| compound | symmetry | system | functional | remark | magnetic moment [μB/atom] | lab value |
|---|---|---|---|---|---|---|
| Mn1 Ni1 P2 | P-3m1 | lattice fixed to that of MnNiAs$_2$ | PBE | - | 0.61 | - |
| AuMn | Pm-3m | - | r²SCAN | not the ground state | 2.16 | - |
| alpha-Fe | - | - | PBE | - | 2.14 | saturation moment per atom = 2.22 μB (ground state) |
| Al2 Mn1 W1 | P4/mmm | lattice fixed to that of MnFeAl$_2$ | PBE | - | 0.68 | - |